Calculated properties

Crystal & Space group & Method & Remark & ΔH_mix relative to GaTe (Fm-3m) and AlTe (Fm-3m) [meV/atom] \\
\hline
aluminum gallium telluride AlGa3Te4 & Pm-3m & DFT-LDA & doubtful & -6.205 \\
aluminum gallium telluride Al3GaTe4 & Pm-3m & HSE06 hybrid DFT & doubtful & -12.49 \\